First-principles data

Within r²SCAN, tetragonal LaIr$_{2}$GaGe in #129 is found to have a mean interband ε2 from 800 to 2500 nm of 25.

Within r²SCAN, Pd5PtGa2 in Pbam is found to have a mean interband ε2 from 800 to 2500 nm of 27.

Within r2SCAN+rVV10, Nd5Sb3 in P63/mcm is found to have a mean interband ε2 from 800 to 2500 nm of 15.

Within r²SCAN, monoclinic Sr$_{2}$Pd$_{2}$Pt in #15 is found to have a mean interband ε2 from 800 to 2500 nm of 24.